Computed values

[HISS] Pt4Zr2HfGe4 in Immm, #71: V/N = 16.9 Å³ per atom
[GGA-PBEsol] Al2SbBi in P-4m2, on the lattice of Ga2SbBi: modulus of rigidity (Hill average) = 25.92 GPa, VRH Young's modulus = 66.71 GPa, c11 = 91.96 GPa, c12 = 24.09 GPa, c13 = 40.47 GPa
[r²SCAN] CaTaO3 in I4/mcm: density of states within about 0.4 eV of the Fermi energy = 0.297 states/eV per atom
[MACE-MPA-0+D3(BJ) (machine-learned potential)] SnHfSr3O7 in I4mm, #107: softest optical mode frequency at q = 0 (negative if unstable) = 52.20 cm-1
[PBEsol+DMFT] Al3Co4Ti2 in P-3m1, #164: largest paramagnetic-state d-shell local moment at long times = 0.418 Bohr magnetons, maximum instantaneous local moment of a d shell = 1.594 Bohr magnetons, quasiparticle mass enhancement factor m*/m_b = 1.657
[optB88-vdW] Al4Co2RhRu in I4/mmm, #139 (remark: doubtful: it includes the strain energy of another functional's geometry): formation enthalpy = -0.75 eV/atom
[PBEsol+DMFT] Ni3Co3FeMn in Cmmm, #65: calculated E_gap = 0.00 eV
[GGA-PBEsol] Ga2Ca in R-3m, #166: V/N = 23.9 Å³ per atom
[HSE06+D3] SnSiSSe3 in P2_1/m, #11: calculated E_gap = 1.34 eV
[WC] Ga in R-3m: density of states within about 0.2 eV of the Fermi energy = 0.426 states/eV per atom
[HSE06+D3] C12H10Cl2HgN2O4 in P-1, at 0.5 GPa: average electron effective mass = 5.14 m0
[HLE17] Mn3Mo in Cmcm, #63 (remark: doubtful): density of states within about 0.2 eV of the Fermi energy = 1.048 states/eV per atom, spin polarization near the Fermi level = -38.35 %, largest atomic spin magnetic moment = 3.404 Bohr magnetons
[r²SCAN] Ca3SrPo4 in Pm-3m, #221: V/N = 36.4 Å³ per atom
[r²SCAN] Mg3BeSe2Te2 in Pmm2, #25 (remark: without LO-TO splitting): maximum zone-center phonon frequency (no LO-TO splitting) = 456 cm-1
[EAM (force field)] CuPt4Ni4 in I4/mmm, #139, ε_biax = +3% in the (110) plane, all other strains zero: E_strained − E_unstrained = 27.50 meV per atom, mean in-plane stress σ_∥ (positive = tensile) = 11.19 GPa
[DD-r2SCANH] ScKSe2 in P4/mbm, #127: calculated E_g^dir = 1.929 eV